DFT results

[HSE06] As2GaIn2Sb (space group Pm): energy of formation = -0.3 eV/atom
[HSE06] ClI3Na2Sn (space group Amm2): energy of formation = -1.2 eV/atom
[HSE06] Cu2InSn (space group Pmmn) (remark: doubtful: it includes the strain energy of another functional's geometry): energy of formation = 0.0 eV/atom
[PBEsol] β-Cu2V2O7 (space group C2/c) (remark: not the ground state): energy of formation = -1.7 eV/atom
[r2SCAN] PtSe2Te2Zr (space group Cm) (remark: doubtful: it includes the strain energy of another functional's geometry): energy of formation = -0.8 eV/atom
[WC] Ga2SSeTe (space group Cc): energy of formation = -0.5 eV/atom
[LDA] AuMn2N (space group R-3m) (remark: doubtful: it includes the strain energy of another functional's geometry): energy of formation = -0.3 eV/atom
[PBEsol] GaIn3Mg2O12Zn4 (space group Pm): energy of formation = -1.7 eV/atom
[LDA] Cd2Cs3O8Ti2Tl (space group P-4) (remark: doubtful: it includes the strain energy of another functional's geometry): energy of formation = -2.1 eV/atom
[r2SCAN] NiCu3Al3 (space group R3m): energy of formation = -0.2 eV/atom
[N12] Al2As5Ga2In3P2 (space group Cm): energy of formation = -0.3 eV/atom
[r2SCAN] C2HfNTi2 (space group I4mm): energy of formation = -1.3 eV/atom